Calculated properties

crystal; space group; system; functional; remark; minimum stable charge state [e]
cubic BAs; F-43m; Cr at an interstitial site; HSE06; "a lower state may be missing; this method missed its lab check"; 0.00